DFT results

Task: estimate the DFT-HSE06 result for CoFe$_{2}$Ir$_{6}$ (space group P-31m).
Answer: density of states within about 0.4 eV of the Fermi energy 0.572 states/eV per atom, near-E$_{F}$ spin polarization 5.17 %, frequency of the highest optical mode at Γ in the computed cell 300.1 cm-1, highest spin magnetic moment among all atomic sites 3.550 μ_B and energy of mixing ΔE$_{mix}$ (reference states: FeIr$_{2}$ and CoIr$_{2}$, both in space group P-3m1) -16.74 meV/atom

Q: What does DFT-HSE06 give for ordered Ba$_{2}$Zn$_{0.5}$Cd$_{0.5}$ (space group Cmmm)?
A: The density of states within about 0.4 eV of the Fermi energy is 0.865 states/eV per atom.

Task: estimate the DFT-r2SCAN result for Nb2CoNi3Si4 (space group C222).
Answer: density of states within about 0.4 eV of the Fermi energy 0.464 states/eV per atom, near-E$_{F}$ spin polarization -2.06 %, highest spin magnetic moment among all atomic sites 0.857 μ_B and energy of mixing ΔE$_{mix}$ (reference states: NbNi$_{2}$Si$_{2}$ and NbCo$_{2}$Si$_{2}$, both in space group I4/mmm) -0.644 meV/atom

Task: estimate the DFT-r2SCAN result for CN$_{5}$Nb$_{5}$Ti (space group P3m1).
Answer: density of states within about 0.4 eV of the Fermi energy 0.410 states/eV per atom

Task: estimate the HISS+SOC result for B$_{4}$NbZr (space group Pmmm) (periodic 1/1 multilayer).
Answer: density of states within about 0.4 eV of the Fermi energy 0.214 states/eV per atom

Task: estimate the WC result for AlCu (space group Pm-3m).
Answer: density of states within about 0.4 eV of the Fermi energy 0.323 states/eV per atom

Q: What does HSEsol+SOC give for MnP-type iridium monosilicide (space group Pnma)?
A: The density of states within about 0.4 eV of the Fermi energy is 0.229 states/eV per atom.

Task: estimate the DFT-HSE06 result for Sr3Ca3CoCu2Al3 (space group Cm).
Answer: density of states within about 0.4 eV of the Fermi energy 0.716 states/eV per atom